Simulation summary

Formula & Symmetry & Case & Functional & Remark & Result \\
\hline
PdAu4 & C2/m & (001) surface, 12.0 Å film & revPBE & - & near-Fermi-level density of states (DOS, window half-width ≈ 0.2 eV) 0.354 states/eV per atom \\
WGe2 & I4/mmm & (001) surface, 16.4 Å film & PBE & - & near-Fermi-level density of states (DOS, window half-width ≈ 0.2 eV) 0.622 states/eV per atom \\
Ag (silver) & - & (111) facet, t_film = 9.6 Å & PBEsol & - & near-Fermi-level density of states (DOS, window half-width ≈ 0.2 eV) 0.311 states/eV per atom \\
Ag2In5 & C2/m, monoclinic & - & r2SCAN & - & near-Fermi-level density of states (DOS, window half-width ≈ 0.2 eV) 0.368 states/eV per atom \\
Ru2Ni2Cu & C2/m & (001) surface, 16.1 Å film & PBEsol & - & near-Fermi-level density of states (DOS, window half-width ≈ 0.2 eV) 1.389 states/eV per atom \\
CaAl2C2 & P2/m & (110) surface, 7.5 Å film & PBE & - & near-Fermi-level density of states (DOS, window half-width ≈ 0.2 eV) 0.283 states/eV per atom \\
CuO (cupric oxide) & P42/mmc, tetragonal & (101) facet, t_film = 10.3 Å & PBE & - & near-Fermi-level density of states (DOS, window half-width ≈ 0.2 eV) 0.621 states/eV per atom \\
Co3Ag(100) surface & Pmmn, orthorhombic & t_film = 8.2 Å & LDA (VWN) & - & near-Fermi-level density of states (DOS, window half-width ≈ 0.2 eV) 1.177 states/eV per atom; spin polarisation of the electronic states near the Fermi level -73.32 %; maximum atom-resolved spin moment 1.777 Bohr magnetons \\
PdAu & - & (11-20) film, about 7 Å thick ({110} on the underlying cubic axes), with Ag for the outermost Pd & PBE & doubtful & near-Fermi-level density of states (DOS, window half-width ≈ 0.2 eV) 0.388 states/eV per atom \\
Heusler VMn2Al(110) surface & Fm-3m, cubic & t_film = 4.1 Å & r2SCAN & doubtful & near-Fermi-level density of states (DOS, window half-width ≈ 0.2 eV) 0.530 states/eV per atom; spin polarisation of the electronic states near the Fermi level -25.62 %; maximum atom-resolved spin moment 3.091 Bohr magnetons \\
TaSe2 & P63/mmc & sheet, 5 layers & optB88-vdW & - & near-Fermi-level density of states (DOS, window half-width ≈ 0.2 eV) 0.832 states/eV per atom \\
MnPdTe2 & P-3m1 & (10-10) surface, 14.3 Å film & PBEsol & - & near-Fermi-level density of states (DOS, window half-width ≈ 0.2 eV) 0.514 states/eV per atom; spin polarisation of the electronic states near the Fermi level 16.76 %; maximum atom-resolved spin moment 3.806 Bohr magnetons \\
TiN (titanium nitride) & - & (110) facet, t_film = 9.0 Å & rVV10 & - & near-Fermi-level density of states (DOS, window half-width ≈ 0.2 eV) 0.429 states/eV per atom \\
NbW(010) surface & Cmmm, orthorhombic & t_film = 15.9 Å & r2SCAN & - & near-Fermi-level density of states (DOS, window half-width ≈ 0.2 eV) 0.771 states/eV per atom \\
Ge3Si2C(010) surface & Cm, monoclinic & t_film = 5.4 Å & PBEsol & - & near-Fermi-level density of states (DOS, window half-width ≈ 0.2 eV) 0.400 states/eV per atom \\
CoAgCu(110) surface & I4mm, tetragonal & t_film = 7.4 Å & LDA & - & near-Fermi-level density of states (DOS, window half-width ≈ 0.2 eV) 0.994 states/eV per atom; spin polarisation of the electronic states near the Fermi level -70.99 %; maximum atom-resolved spin moment 1.678 Bohr magnetons \\